Computed values

## PuMn$_{2}$Tl$_{3}$Se$_{6}$ [C2/m]
r2SCAN+rVV10 results
electron occupation of the 5f subshell per plutonium atom: 5.2
barycentre of the filled part of the Pu 5f band referenced to the Fermi energy: -1.48 eV
electron occupation of the 4p subshell per selenium atom: 4.6
barycentre of the filled part of the Se 4p band referenced to the Fermi energy: -2.70 eV

## SnGaCa [P6$_{3}$/mmc]
r2SCAN results
electron occupation of the 5p subshell per tin atom: 3.3
barycentre of the filled part of the Sn 5p band referenced to the Fermi energy: -2.83 eV

## Be$_{2}$TlF$_{5}$ [C2/c]
r2SCAN results
electron occupation of the 6s subshell per thallium atom: 1.8
centroid of the occupied Tl 6s PDOS (E$_{VBM}$ = 0): -1.47 eV
electron occupation of the 6p subshell per thallium atom: 0.3
centroid of the occupied Tl 6p PDOS (E$_{VBM}$ = 0): -2.78 eV
electron occupation of the 2p subshell per fluorine atom: 5.6
centroid of the occupied F 2p PDOS (E$_{VBM}$ = 0): -3.38 eV

## AlRuSc$_{4}$ [F-43m]
r2SCAN results
electron occupation of the 3d subshell per scandium atom: 1.8
barycentre of the filled part of the Sc 3d band referenced to the Fermi energy: -1.42 eV
electron occupation of the 4d subshell per ruthenium atom: 7.7
barycentre of the filled part of the Ru 4d band referenced to the Fermi energy: -2.15 eV
electron occupation of the 3p subshell per aluminum atom: 2.6
barycentre of the filled part of the Al 3p band referenced to the Fermi energy: -2.32 eV

## GaY$_{2}$CaN [P4/mmm]
r2SCAN results
electron occupation of the 4d subshell per yttrium atom: 1.8
barycentre of the filled part of the Y 4d band referenced to the Fermi energy: -2.04 eV
electron occupation of the 4s subshell per gallium atom: 1.3
barycentre of the filled part of the Ga 4s band referenced to the Fermi energy: -5.75 eV
electron occupation of the 4p subshell per gallium atom: 2.9
barycentre of the filled part of the Ga 4p band referenced to the Fermi energy: -1.09 eV

## Pu2H4Se [R-3m]
r2SCAN results
electron occupation of the 6d subshell per plutonium atom: 2.1
electron occupation of the 5f subshell per plutonium atom: 5.3
centroid of the occupied Pu 5f PDOS (E$_{VBM}$ = 0): -0.80 eV
electron occupation of the 1s subshell per hydrogen atom: 1.0
centroid of the occupied H 1s PDOS (E$_{VBM}$ = 0): -3.63 eV
electron occupation of the 4p subshell per selenium atom: 4.3

## NH4MnAs3S6 [R3]
r2SCAN results
electron occupation of the 4s subshell per arsenic atom: 1.8
centroid of the occupied As 4s PDOS (E$_{VBM}$ = 0): -10.56 eV
electron occupation of the 4p subshell per arsenic atom: 2.4
centroid of the occupied As 4p PDOS (E$_{VBM}$ = 0): -3.79 eV
electron occupation of the 3p subshell per sulfur atom: 4.5
centroid of the occupied S 3p PDOS (E$_{VBM}$ = 0): -2.71 eV

## Bi$_{3}$Zn$_{2}$Sr$_{2}$ [Cmcm]
r2SCAN+rVV10 results
electron occupation of the 3d subshell per zinc atom: 10
barycentre of the filled part of the Zn 3d band referenced to the Fermi energy: -7.85 eV
electron occupation of the 6s subshell per bismuth atom: 1.9
barycentre of the filled part of the Bi 6s band referenced to the Fermi energy: -11.16 eV
electron occupation of the 6p subshell per bismuth atom: 4.3
barycentre of the filled part of the Bi 6p band referenced to the Fermi energy: -2.58 eV

## Ga$_{2}$Ag$_{7}$Sr$_{3}$ [R-3m]
r2SCAN results
electron occupation of the 4d subshell per silver atom: 9.8
barycentre of the filled part of the Ag 4d band referenced to the Fermi energy: -5.07 eV
electron occupation of the 4s subshell per gallium atom: 1.5
barycentre of the filled part of the Ga 4s band referenced to the Fermi energy: -6.20 eV
electron occupation of the 4p subshell per gallium atom: 2.6
barycentre of the filled part of the Ga 4p band referenced to the Fermi energy: -2.90 eV

## Sn$_{2}$CuS$_{4}$ [Fd-3m]
r2SCAN results
electron occupation of the 3d subshell per copper atom: 9.7
barycentre of the filled part of the Cu 3d band referenced to the Fermi energy: -2.72 eV
electron occupation of the 5s subshell per tin atom: 1.4
barycentre of the filled part of the Sn 5s band referenced to the Fermi energy: -7.93 eV
electron occupation of the 5p subshell per tin atom: 1.9
electron occupation of the 3p subshell per sulfur atom: 4.6

## SnHfMg$_{2}$N$_{4}$ [P2/m]
r2SCAN results
electron occupation of the 2p subshell per nitrogen atom: 4.5
centroid of the occupied N 2p PDOS (E$_{VBM}$ = 0): -2.39 eV

## NH4VP2O7 [P21/c]
r2SCAN+U results
electron occupation of the 2p subshell per nitrogen atom: 4.2
centroid of the occupied N 2p PDOS (E$_{VBM}$ = 0): -8.54 eV
electron occupation of the 1s subshell per hydrogen atom: 0.5
centroid of the occupied H 1s PDOS (E$_{VBM}$ = 0): -8.65 eV
electron occupation of the 3d subshell per vanadium atom: 3.0
centroid of the occupied V 3d PDOS (E$_{VBM}$ = 0): -2.25 eV

## AuTl$_{5}$Cl$_{8}$ [I-4]
r2SCAN+rVV10 results
electron occupation of the 6s subshell per thallium atom: 1.9
centroid of the occupied Tl 6s PDOS (E$_{VBM}$ = 0): -3.33 eV
electron occupation of the 6p subshell per thallium atom: 0.8
electron occupation of the 5d subshell per gold atom: 9.0
centroid of the occupied Au 5d PDOS (E$_{VBM}$ = 0): -4.90 eV
electron occupation of the 3p subshell per chlorine atom: 5.4

## HoSmNCl$_{3}$ [C2/m]
r2SCAN+rVV10 results
electron occupation of the 5d subshell per samarium atom: 1.5
centroid of the occupied Sm 5d PDOS (E$_{VBM}$ = 0): -2.80 eV
electron occupation of the 5d subshell per holmium atom: 1.6
centroid of the occupied Ho 5d PDOS (E$_{VBM}$ = 0): -2.89 eV
electron occupation of the 2p subshell per nitrogen atom: 4.1
centroid of the occupied N 2p PDOS (E$_{VBM}$ = 0): -1.11 eV

## Sn$_{2}$RuLa$_{2}$ [C2/m]
r2SCAN results
electron occupation of the 5s subshell per tin atom: 1.3
barycentre of the filled part of the Sn 5s band referenced to the Fermi energy: -7.35 eV
electron occupation of the 5p subshell per tin atom: 2.7
barycentre of the filled part of the Sn 5p band referenced to the Fermi energy: -2.20 eV

## C$_{26}$H$_{20}$N$_{2}$S$_{6}$ [P-1]
r2SCAN+rVV10 results
electron occupation of the 2p subshell per carbon atom: 2.7
centroid of the occupied C 2p PDOS (E$_{VBM}$ = 0): -5.37 eV
electron occupation of the 1s subshell per hydrogen atom: 0.7
centroid of the occupied H 1s PDOS (E$_{VBM}$ = 0): -5.79 eV
electron occupation of the 2p subshell per nitrogen atom: 2.9
centroid of the occupied N 2p PDOS (E$_{VBM}$ = 0): -6.76 eV

## AuBa$_{2}$Te$_{3}$ [Cmcm]
r2SCAN+rVV10 results
electron occupation of the 5p subshell per tellurium atom: 5.0
barycentre of the filled part of the Te 5p band referenced to the Fermi energy: -1.81 eV

## CuTlFr$_{2}$F$_{6}$ [Fm-3m]
r2SCAN results
electron occupation of the 6s subshell per thallium atom: 1.8
centroid of the occupied Tl 6s PDOS (E$_{VBM}$ = 0): -2.49 eV
electron occupation of the 6p subshell per thallium atom: 0.5
centroid of the occupied Tl 6p PDOS (E$_{VBM}$ = 0): -4.34 eV
electron occupation of the 3d subshell per copper atom: 8.7
centroid of the occupied Cu 3d PDOS (E$_{VBM}$ = 0): -3.70 eV

## GaZn$_{2}$AgSe$_{4}$ [Pm]
r2SCAN results
electron occupation of the 4p subshell per gallium atom: 1.7
electron occupation of the 4p subshell per selenium atom: 4.9
barycentre of the filled part of the Se 4p band referenced to the Fermi energy: -3.50 eV

## GaRuMo$_{6}$ [Pm-3]
r2SCAN results
electron occupation of the 4p subshell per gallium atom: 2.3
barycentre of the filled part of the Ga 4p band referenced to the Fermi energy: -3.58 eV

## TaRuIrPt [Pmmm]
r2SCAN results
electron occupation of the 5d subshell per tantalum atom: 3.8
barycentre of the filled part of the Ta 5d band referenced to the Fermi energy: -3.65 eV
electron occupation of the 4d subshell per ruthenium atom: 7.3
barycentre of the filled part of the Ru 4d band referenced to the Fermi energy: -2.78 eV
electron occupation of the 5d subshell per iridium atom: 7.9
barycentre of the filled part of the Ir 5d band referenced to the Fermi energy: -3.53 eV

## MnH2C6O4S [C2/c]
r2SCAN+rVV10 results
electron occupation of the 3d subshell per manganese atom: 5.2
centroid of the occupied Mn 3d PDOS (E$_{VBM}$ = 0): -1.70 eV
electron occupation of the 1s subshell per hydrogen atom: 0.7
centroid of the occupied H 1s PDOS (E$_{VBM}$ = 0): -7.77 eV
electron occupation of the 2p subshell per carbon atom: 2.4
centroid of the occupied C 2p PDOS (E$_{VBM}$ = 0): -6.27 eV

## AlIrV$_{2}$ [F-43m]
r2SCAN results
electron occupation of the 3d subshell per vanadium atom: 3.9
barycentre of the filled part of the V 3d band referenced to the Fermi energy: -2.09 eV
electron occupation of the 5d subshell per iridium atom: 8.0
barycentre of the filled part of the Ir 5d band referenced to the Fermi energy: -3.95 eV
electron occupation of the 3p subshell per aluminum atom: 2.5
barycentre of the filled part of the Al 3p band referenced to the Fermi energy: -3.82 eV

## BaCaNi3Ge2 [Pmma]
r2SCAN results
electron occupation of the 5p subshell per barium atom: 6.0
barycentre of the filled part of the Ba 5p band referenced to the Fermi energy: -13.60 eV
electron occupation of the 3d subshell per nickel atom: 9.0
barycentre of the filled part of the Ni 3d band referenced to the Fermi energy: -1.81 eV
electron occupation of the 4s subshell per germanium atom: 1.6
barycentre of the filled part of the Ge 4s band referenced to the Fermi energy: -8.87 eV